{"formula": "NbVNi2", "sg": "Imma", "xc": "r2SCAN", "mean distance from V to its 14 nearest neighbours [Å]": 2.776}